DFT results

According to r2SCAN, a Ga atom (bonded to 4 O; 3.22 Å from the defect) at interstitial H (charge +1; as a hydroxyl; nearest metals Zn at 2.5 Å, Zn at 2.5 Å, In at 2.6 Å, In at 2.8 Å and In at 3.1 Å) in amorphous InGaZnO4 (remark: not checked against measurements; a learned potential made the glass; includes a lasting rearrangement of the glass; without the cell's charged background, about 0.2 eV higher per unit of positive charge; with the core hole its sign may differ) has an initial-state Ga 1s binding-energy shift (relative to its element's mean in the defect-free film) of -0.29 eV and an initial-state Ga 1s binding-energy shift (relative to the same atom without the defect) of 0.15 eV.